DFT results

PBEsol+D3(BJ) predicts that RbKCaH4 [I4mm] (+3.6% shear strain between [001] and [100]) has a strain energy of 0.850 meV atom⁻¹ and a σ$_{shear}$ of 0.402 GPa.
r2SCAN+D3(BJ) predicts that dehydroxylated pyrophyllite (Al$_2$Si$_4$O$_{11}$) (+0.75% (001) biaxial strain) has a strain energy of 1.318 meV atom⁻¹ and a half-trace of the in-plane stress tensor (compression negative) of 2.240 GPa.
PET-OMAD-S+D3(BJ) (machine-learned potential) predicts that ordered Ga$_{0.25}$Al$_{0.75}$N [P-43m] (+1.5% (111) biaxial strain) has a strain energy of 6.675 meV atom⁻¹ and a half-trace of the in-plane stress tensor (compression negative) of 6.602 GPa.
GGA-PBEsol predicts that ordered GaP$_{0.6}$Sb$_{0.4}$ [R3m] (+2% (11-20) biaxial strain) has a strain energy of 7.944 meV atom⁻¹ and a half-trace of the in-plane stress tensor (compression negative) of 2.720 GPa.
GGA-PBEsol gives Zn$_6$S$_3$Se$_2$Te [P3m1] (-0.75% (0001) biaxial strain) a strain energy of 1.031 meV atom⁻¹ and a half-trace of the in-plane stress tensor (compression negative) of -1.027 GPa.
GGA-PBEsol predicts that Li$_2$TlGaTe$_4$ [I-4] (uniaxial [001] strain of +2%) has a strain energy of 0.770 meV atom⁻¹ and a uniaxial stress (tension positive) of 0.407 GPa.
HSE predicts that La2Ag2O5 [C2/m] (-1.5% biaxial strain in the (100) plane) (remark: doubtful) has a strain energy of 4.694 meV atom⁻¹.
PET-OMat-S+D3(BJ) (machine-learned potential) gives SiC [Imm2] (+3% biaxial strain in the (001) plane, other dimensions held) a strain energy of 32.97 meV atom⁻¹ and a half-trace of the in-plane stress tensor (compression negative) of 13.86 GPa.
r²SCAN gives Na$_2$CdSnS$_4$ [I-4] (shear strain of +2.25% between the [110] and [001] directions) a strain energy of 0.707 meV atom⁻¹ and a σ$_{shear}$ of 0.378 GPa.
PBEsol+D3(BJ) predicts that wurtzite zinc telluride [P6$_3$mc] (+3% (11-20) biaxial strain, out-of-plane dimension fixed) has a strain energy of 18.14 meV atom⁻¹ and a half-trace of the in-plane stress tensor (compression negative) of 3.277 GPa.
MACE-MPA-0+D3(BJ) (machine-learned potential) gives CdSnSiO5 [C2/c] (-0.8% uniaxial strain along [001]) a strain energy of 0.436 meV atom⁻¹ and a uniaxial stress (tension positive) of -1.421 GPa.
r2SCAN+D3(BJ) predicts that ordered GaTe$_{0.125}$Se$_{0.875}$ [P3m1] (uniaxial [11-20] strain of +0.75%) has a strain energy of 0.400 meV atom⁻¹ and a uniaxial stress (tension positive) of 0.670 GPa.
AM05 gives Mg$_2$CdZnO$_4$ [I-42m] (+0.8% (001) biaxial strain) a strain energy of 0.060 meV atom⁻¹ and a half-trace of the in-plane stress tensor (compression negative) of 0.614 GPa.
PET-OMAD-S (machine-learned potential) gives perovskite KTO (shear strain of +3.6% between the [110] and [001] directions) a strain energy of 4.771 meV atom⁻¹ and a σ$_{shear}$ of 3.381 GPa.
GGA-PBEsol predicts that In$_3$Ga$_3$P$_4$Sb$_2$ [P3m1] (shear strain of +1.5% between the [11-20] and [1-100] directions) has a strain energy of 0.631 meV atom⁻¹ and a σ$_{shear}$ of 0.529 GPa.
rev-vdW-DF2 gives platinum disulfide (PtS$_2$) [R-3m] (-3.6% (0001) biaxial strain) a strain energy of 32.51 meV atom⁻¹ and a half-trace of the in-plane stress tensor (compression negative) of -7.429 GPa.
HSEsol predicts that silver indium selenide (AgInSe$_2$) [R-3m] (uniaxial [1-100] strain of -1.5%) has a strain energy of 1.143 meV atom⁻¹ and a uniaxial stress (tension positive) of -1.281 GPa.
non-SCC DFTB (tight binding) gives boron nitride (BN) [F-43m] (uniaxial [001] strain of -1%) a strain energy of 1.245 meV atom⁻¹ and a uniaxial stress (tension positive) of -6.306 GPa.
PET-OMAD-S (machine-learned potential) predicts that L12 Pt$_3$In (+1.6% (111) biaxial strain, out-of-plane dimension fixed) has a strain energy of 11.17 meV atom⁻¹ and a half-trace of the in-plane stress tensor (compression negative) of 6.713 GPa.
rev-vdW-DF2 gives CdHgSTe [R3m] (-3.6% biaxial strain in the (10-10) plane, other dimensions held) a strain energy of 25.65 meV atom⁻¹ and a half-trace of the in-plane stress tensor (compression negative) of -3.957 GPa.
LDA gives NaCl-type magnesium selenide (uniaxial [111] strain of -2.25%) a strain energy of 3.692 meV atom⁻¹ and a uniaxial stress (tension positive) of -2.532 GPa.
vdW-DF2 gives Mg2Cd3SSe4 [R3m] (+0.75% biaxial strain in the (0001) plane) a strain energy of 0.687 meV atom⁻¹ and a half-trace of the in-plane stress tensor (compression negative) of 0.574 GPa.
PET-OMAD-S (machine-learned potential) predicts that germanium disulfide (GeS$_2$) [Fdd2] (uniaxial [010] strain of +0.8%) has a strain energy of 0.246 meV atom⁻¹ and a uniaxial stress (tension positive) of 0.365 GPa.
PET-OMAD-S+D3(BJ) (machine-learned potential) gives ordered GaTe$_{0.5}$Se$_{0.5}$ [P-6m2] (uniaxial [11-20] strain of +2.4%) a strain energy of 3.171 meV atom⁻¹ and a uniaxial stress (tension positive) of 1.629 GPa.